Computed values

## Sr2CaAs2O8 [R-3m, rhombohedral]
r²SCAN results
electron effective mass: 0.43 electron masses